hexagonal Ti3SiC2 (P63/mmc), substitutional Ru on the Ti site, lowest-energy inequivalent site
functional: optB86b-vdW on r²SCAN geometries
remark: not checked against measurements
solution energy (against bulk Ru and bulk Ti): 1.96 eV

gas-phase electron-impact dissociative ionization TiHCl3 + e⁻ → H⁺ + TiCl3 + 2e⁻
functional: B2GP-PLYP-D3(BJ)//ωB97X-D3(BJ)
remark: not checked against measurements
thermochemical threshold energy at 0 K: 15.73 eV

monoclinic HfO2, substitutional Ca on the Hf site, q = -2
functional: HSE
distance from Ca to O (the 4th nearest O): 2.31 Å
stretching force constant between Ca and O (the 4th nearest O): 2.3 eV/Å²
distance from Ca to O (the 5th to 6th nearest O): 2.34 Å
stretching force constant between Ca and O (the 5th to 6th nearest O): 1.9 eV/Å²
distance from Ca to O (the 7th nearest O): 2.39 Å
stretching force constant between Ca and O (the 7th nearest O): 1.1 eV/Å²

bare C54-TiSi2(001), reaction C3H9Si* + H2 → C3H10Si + H* at a full inhibitor layer of (dimethylamino)trimethylsilane (bound by SiMe3(NMe2) → SiC3H9* + C2H6N*; 1.3 per nm²), 1.57 nm² cell
functional: RPBE//r²SCAN+rVV10
remark: r2SCAN+rVV10 missed its lab check on layers' densities and losses; a higher saddle may lie on the way; the slab has a lower form
transition-state energy (relative to the separated reactants): 0.63 eV

hydroxylated (0001) slab of wurtzite ZnO (bridging OH: 5.6 nm⁻²), surface Zn atom (bonded to 4 O; 1.2 Å below the adsorbate-free surface's top heavy atom; one of 3 alike) beside the adsorbed product of the step O-H* + GaEt3 → O-GaEt2* + C2H6, adsorbate coverage of 0.92 per nm²
functional: PBEsol ΔSCF on r²SCAN+rVV10 geometries
remark: its lab check passed, but had no case like this; the slab has an unscreened polarization field; the slab's own field lowers the top's lines by roughly 0.2 eV against the substrate's; the product may have lower forms
core-level Zn 2p3/2 binding-energy shift (relative to the substrate's own line): 0.48 eV

monoclinic ZrO2 (P21/c), substitutional C on the O site, charge +3, at a 3-fold site of O, C1 symmetry, atom: the defect's C, with 2 O and 3 Zr as neighbours
functional: r²SCAN
single-atom (Einstein) wavenumber (stiffest axis, with all other atoms held): 843 cm-1
single-atom (Einstein) wavenumber (middle axis, with all other atoms held): 793 cm-1
single-atom (Einstein) wavenumber (softest axis, with all other atoms held): 462 cm-1

aqueous reaction Si(NH2)2F-NHSiH3 + H2PO4⁻ (Si–N scission, SiN_x cluster model), 3 extra explicit H2O, [etchant] = 1 M, associative pathway
functional: B3LYP-D4/C-PCM
remark: this method missed its lab check; probably overstates the barrier, as another protonated group would leave first; rough, as its top isn't a saddle; ωB97M-V's Si-N barriers are far below those from measured etch rates
Gibbs energy rise at 25 °C (between the two points that set ωB97M-V's barrier): 37.1 kJ/mol

third transition state in the aqueous cleavage of the Hf-O bond of Hf(OH)3-OTi(OH)3 (a cluster model of doped or mixed HfO2) by HCl, 3 further explicit waters, etchant at 1 mol/L, its parts already together, a path on which the metal first binds the new group; at this point: Hf-O breaks
functional: ωB97M-V/SMD//B3LYP-D4
Hf-O Wiberg bond order (bond to the leaving group): 0.06
intrinsic atomic orbital charge on the central Hf: 1.71 e
intrinsic atomic orbital charge on the leaving O: -0.79 e

the gas-phase dissociative electron attachment e⁻ + SiHMeCl2 → SiHCl2⁻ + CH3
functional: ωB97M-V//ωB97X-D3(BJ)
remark: not checked against measurements
thermochemical threshold energy at 0 K: 1.59 eV

reaction in which Cl2 in water oxidizes the indium–phosphorus bond of the InP model cluster In(OH)2(H2O)-PH2, 1 M etchant, +3 explicit H2O, multi-step oxidation
functional: ωB97M-V/C-PCM//B3LYP-D4
remark: this method missed its lab check; includes the metal's uptake of water; the metal may hold too few waters
Gibbs energy of the reactant complex relative to the separated reactants (25 °C): -3.3 kJ/mol
Gibbs energy of the intermediate relative to the separated reactants (with the bond whole and no new group other than water on the metal after the oxidant has split, 25 °C): -243.7 kJ/mol
Gibbs energy of the second transition state relative to the separated reactants (In-P breaks, 25 °C): -235.1 kJ/mol
Gibbs energy of the product complex relative to the separated reactants (25 °C): -375.8 kJ/mol

3C-SiC, substitutional Li on the C site, under the most favourable growth conditions for the dopant, Δμ_Li = -0.42 eV and Δμ_C = -0.59 eV relative to the elemental phases
functional: r²SCAN with HSE06 band edges
remark: an unsure finite-size correction; not checked against measurements
formation energy with Fermi level at valence band top (charge +3): 1.13 eV

second transition structure along the aqueous reaction pathway for F⁻-mediated In–O scission in In2O3 modeled as an In(OH)2(H2O)-OIn(OH)2(H2O) cluster, 3 further explicit waters, etchant at 1 mol/L, a path on which the metal first binds the new group; at this point: In-O breaks
functional: B3LYP-D4/C-PCM
In-O distance (bond to the leaving group): 2.936 Å
magnitude of the imaginary frequency: 111 cm-1

CoCp(CO)2 adsorbed on bare Rh(111), 1.01 intact molecules per nm²
functional: r²SCAN+rVV10
remark: at best metastable, as a reacted form is lower in r2SCAN+rVV10
deformation energy of the surface: 0.29 eV
deformation energy of the adsorbate: 2.45 eV
interaction energy of the deformed adsorbate and surface: -6.01 eV
nonlocal dispersion term of the adsorption energy: -0.84 eV

H2O2/Cu(111), clean surface, 1.14 intact molecules per nm²
functional: rev-vdW-DF2
remark: the same calculation in r2SCAN+rVV10 missed its lab check; at best metastable, as a reacted form is lower in r2SCAN+rVV10
adsorption energy (negative if bound): -0.38 eV

amorphous In-Zn oxide (In:Zn = 1:3), Zn atom (bonded to 4 O; 3.68 Å from the defect) at an O vacancy (charge +2; the missing O was bonded to 1 In and 3 Zn; nearest metals Zn at 2.0 Å, Zn at 2.3 Å, In at 2.6 Å, Zn at 2.7 Å and Zn at 3.3 Å)
functional: r²SCAN
remark: such values missed their lab check; a learned potential made the glass
quadrupole coupling C_Q of ⁶⁷Zn: 30.5 MHz
field-gradient asymmetry η: 0.64

electron attachment to an isolated Mo(CF3)Cl5 molecule with dissociation into neutral MoCl5 and the CF3⁻ anion
functional: B2GP-PLYP-D3(BJ)//ωB97X-D3(BJ)
remark: not checked against measurements
thermochemical threshold energy at 0 K: -1.05 eV